| formula | symmetry | functional | remark | density of states within about 0.2 eV of the Fermi level [states/eV per atom] | spin polarisation near the Fermi level [%] | largest spin moment on one atom [μB] |
|---|---|---|---|---|---|---|
| In1 Mn6 Sn1 | P6̄m2, hexagonal | SCAN | not the ground state | 0.787 | -45.50 | 3.162 |